Calculated properties

copper aluminum gallium selenide Cu3Al2GaSe6 (C2) by HSE06+D3 => Ga-site bond length averaged over the 8 nearest neighbours 2.624 angstrom